Crystal, Space group, System, Method, Remark, Result
Ca2GdYLi4Pb4, C2/m, -, HSE12s, -, calculated E_g 0.00 eV
GdAg2, I4/mmm, "(101) surface, 13.7 Å film", DFT-HSE06, -, workfunction 3.97 eV
CaRh2Si2(100) surface, I4/mmm, 4.0 Å film, PBEsol+DMFT, -, largest screened d-shell local moment in the paramagnetic phase 0.041 μ_B; largest unscreened (instantaneous) d-shell local moment 1.092 μ_B; m*/m_band 1.050
NbW2Mo3(010) surface, Cmmm, 9.5 Å film, r2SCAN+D3(BJ)-ATM, -, surface energy σ 4.49 J/m2
InGa4NAs4, R3m, "substitutional Cd impurity at the Ga site (site 1 of 4), 1 in 16", DFT-PBEsol, doubtful, total magnetic moment per cell 0.286 μ_B; largest local magnetic moment (spin contribution) 0.028 μ_B
Ta4Co7IrAl4, Immm, close pair, HSEsol, doubtful: it includes the strain energy of another functional's geometry, energy change ΔE on forming the pair from isolated defects 0.029 eV
ordered SrNi2Mg0.5Zn2.5, Cmmm, -, DFT-r2SCAN, -, bulk modulus K 81 GPa
TaMo2Se6, Cm, "2D slab, 2 layers", vdW-DF2, -, workfunction 5.71 eV